DFT results

r2SCAN on HSE06 geometries run on monoclinic HfO2 (P2_1/c), complex formed by fluorine on the oxygen site and zirconium on the hafnium site, charge 0, spin 1/2, on the O site with 3 Hf at a mean 2.08 Å, about C1 symmetry, nucleus: Zr with 6 O at 2.13 to 2.27 Å and 1 F at 2.22 Å, part of the defect and with the most spin finished: net unpaired spin inside the atomic Voronoi polyhedron = 0.474 electrons
r2SCAN on HSE06 geometries run on 4H-SiC, complex formed by gallium on the silicon site and gallium on the silicon site, 4H polytype, charge -1, spin 1/2, on the hexagonal site of Si and the hexagonal site of Si, about Cs symmetry, nucleus: C with 4 Si at 1.88 to 1.89 Å, 6.15 Å from the atom with the most spin, mean of 2 alike finished: net unpaired spin inside the atomic Voronoi polyhedron = 0.024 electrons